Task: estimate the r2SCAN result for the interstitial-substitutional O-P pair (P on the Cu site) in Cu [Fm3̄m] (108-site cell, 1.64 Å separation, no common host neighbours, O with 4 Cu neighbours).
Answer: relaxation volume difference ΔΩ_rel (pair minus sum of isolated defects) -0.3 Å^3, maximum host-atom displacement 0.14 Å, O Bader charge -1.37 e, minimum O-Cu distance 2.09 Å, P Bader charge 0.38 e and minimum P-Cu distance 2.22 Å

Task: estimate the HSE06 ΔSCF on r2SCAN geometries result for low-density amorphous InGaZnO₄ (5.53 g/cm³) (melt-quench model no. 1, without defects) (remark: such values missed their lab check; a learned potential made the glass).
Answer: change in mean BE(O 1s) − mean BE(In 3d) vs. crystalline In₂O₃ -0.03 eV, offset of the mean oxygen 1s minus gallium 2p binding-energy difference from the crystalline beta-Ga₂O₃ value -0.38 eV and change in mean BE(O 1s) − mean BE(Zn 2p) vs. crystalline ZnO -0.40 eV

Q: What does r2SCAN give for an O atom (bonded to 3 In and 1 Zn; 3.89 Å from the defect) at interstitial H (charge -1; as H on metal; nearest metals Zn at 1.7 Å, In at 2.0 Å, Zn at 2.7 Å, In at 2.8 Å and In at 3.2 Å) in amorphous In-Zn mixed oxide with a molar In-to-Zn ratio of 2:1 (remark: not checked against measurements; a learned potential made the glass; usually not the lowest form at this charge; without the cell's charged background, about 0.2 eV higher per unit of positive charge; with the core hole its sign may differ)?
A: The initial-state O 1s core-level shift (CLS) from the mean O binding energy in the defect-free film is 0.33 eV and the O 1s binding energy shift in the initial-state approximation, relative to the same atom without the defect is 0.14 eV.

Q: What does HSE06 ΔSCF on r2SCAN+rVV10 geometries give for a surface Hf atom (bonded to 6 O, and to F of the adsorbate; 1.7 Å below the adsorbate-free surface's top heavy atom; Hf-O 2.12 to 2.26 Å, Hf-adsorbate F 1.97 Å; one of 2 alike) beside reacted NF3 (split into FN (on O) and 2 × F (on Hf)) on hydroxylated monoclinic HfO2(-111), with 2.3 terminal OH and 2.3 bridging OH per nm² (coverage 0.76 per nm²) (remark: its lab check passed, but had no case like this; its calibration, in a metal, may not carry over; other products may be lower; less sure for a transition metal in a compound)?
A: The Hf 4f7/2 XPS binding energy referred to the vacuum level of the surface before adsorption and calibrated to a single measured peak is 21.35 eV.

Q: What does rev-vdW-DF2//r2SCAN+rVV10 give for an inhibitor layer of butyltrihydroxysilane (bound by Si(nBu)(OH)3 → SiC4H11O3* + ½ H2) on bare Ru(0001) (1.57 nm² cell) (remark: r2SCAN+rVV10 missed its lab check on layers' densities and losses)?
A: The coverage at saturation, defined by site exhaustion or by further molecules gaining over 1.3 eV less than the first is 5.1 molecules per nm².

Task: estimate the rev-vdW-DF2 result for the dissociation of SiI* into I* and Si* on Si-terminated C54 TiSi₂(111) (remark: the saddle is mainly another motion than the bond's breaking).
Answer: dTS(Si-I), breaking bond 2.59 Å, magnitude of the imaginary frequency at the transition state in the rigid-slab approximation 26 cm⁻¹, net Bader charge of the adsorbate at the transition state -0.39 e and ZPE difference between transition state and initial state -0.01 eV

Q: What does r2SCAN give for the chlorine-on-oxygen substitutional defect in amorphous indium-gallium-zinc oxide (In:Ga:Zn molar ratio of 3:1:1) (charge -1, as a chloride ion, with two electrons trapped near it, with Cl bonded to Zn at 2.33 Å, In at 2.58 Å, Ga at 2.68 Å) (remark: a learned potential made the glass; in a larger cell the conduction band may take its electrons)?
A: The harmonic wavenumber of the highest localised defect vibration (host immobilised) is 251 cm⁻¹ and the Bader charge of that Cl is -0.65 e.

Task: estimate the a collision-limit estimate on r2SCAN-D4//PBE0-D3(BJ) result for the gas-phase reaction Ni(CO)3(thf) → Ni(CO)3 + THF (thf: tetrahydrofuran) (remark: not checked against measurements).
Answer: log10 of the upper limit to the high-pressure-limit rate constant (s⁻¹) at 200 °C 11.9 and log10 of the upper limit to the high-pressure-limit rate constant (s⁻¹) at 300 °C 13.0

Task: estimate the PBEsol result for Sr₂SnO₄ in the Ruddlesden-Popper structure (stress-free, space group P42/ncm, the ideal Ruddlesden-Popper cell's axes a ≤ b, single domain at 0 K and fixed strain) (remark: not checked against measurements).
Answer: differential permittivity along b averaged over fields from −1 to +1 MV/cm 16.5, field-induced polarization along b at 1 MV/cm 1.37 μC/cm² and stored energy density at 1 MV/cm along the b axis 0.68 J/cm³

Task: estimate the ωB97M-V/SMD//B3LYP-D4 result for the second transition state in the aqueous cleavage of the Si-F bond of SiH3-F by water (helped by HF) (3 further explicit waters, etchant at 1 mol/L, associative path; at this point: Si-F breaks and 5 H transfers).
Answer: Wiberg bond order between the central Si and the leaving F 0.21, IAO atomic charge at the Si centre 1.02 e and IAO charge q(F) of the leaving atom -0.60 e

Q: What does HSE06 give for an O vacancy close to the o-Hf₀.₅Zr₀.₅O₂(100)/a-SiO₂ heterointerface (distance from interface 1 into o-Hf₀.₅Zr₀.₅O₂: 3.0 Å, site bonded to 2 hafnium and 2 zirconium atoms) (remark: one site in one model; shallow levels aren't counted; a nearby site is lower; a lower state of another sort isn't counted)?
A: The stable charge state with the Fermi level at the VBM of orthorhombic Hf₀.₅Zr₀.₅O₂ is 2 e and the lowest-formation-energy charge state at the CBM of orthorhombic Hf₀.₅Zr₀.₅O₂ is -2 e.

Q: What does r2SCAN give for a Zn atom (bonded to 4 O at 1.90 to 2.07 Å) in amorphous phase of In-Ga-Zn-O with 3:2:1 cation stoichiometry (melt-quench model no. 1, without defects) (remark: such values missed their lab check; a learned potential made the glass)?
A: The nuclear quadrupole coupling constant C_Q of ⁶⁷Zn is 19.3 MHz and the quadrupolar asymmetry is 0.59.

Q: What does transition-state theory on optB88-vdW//r2SCAN+rVV10 give for the reaction Ru(tmm)(CO)3 → Ru(tmm)(CO)2* + CO* (Ru(tmm)(CO)3 = tricarbonyl(trimethylenemethane)ruthenium) at a full inhibitor layer of pivalic acid (bound by tBuCOOH → C5H9O2* + ½ H2; 3.9 per nm²) on bare TiN(100) (1.78 nm² cell, gas at 10 Pa) (remark: not checked against measurements; from a constrained structure, not a true saddle; its electronic state is in doubt; the final products' energy is unknown; the reference layer relaxed to a lower form; with estimated vibrations)?
A: The log10 of the site-normalised net rate (s⁻¹) at 150 °C, parallel reactions not considered is -66.9, the log10 of the site-normalised net rate (s⁻¹) at 250 °C, parallel reactions not considered is -54.6 and the log10 of the site-normalised net rate (s⁻¹) at 350 °C, parallel reactions not considered is -46.2.

Task: estimate the r2SCAN-D4//ωB97X-D3(BJ) result for the gas-phase ion-pair formation e⁻ + AcOtBu → (CH3)3COC(O)CH2⁺ (rearranged) + H⁻ + e⁻ (parent molecule: tert-butyl acetate) (remark: not checked against measurements).
Answer: thermochemical threshold Eth(0 K) 11.23 eV

Q: What does PBEsol give for vacancy-compensated Lu-doped Pca2₁ HfO₂, Lu on 6.25% of cation sites and vacancies on 1.56% of O sites (zero stress, one Hf₃₀Lu₂O₆₃ special quasirandom structure (SQS)) (remark: not checked against measurements)?
A: The calculated Eg (counting any defect levels) is 3.4 eV.

Q: What does HSE06 give for Mn on C's site in 3C-SiC (remark: this method missed its lab check)?
A: The maximum stable charge state, q_max is 2 e and the lowest stable charge state is 0.00 e.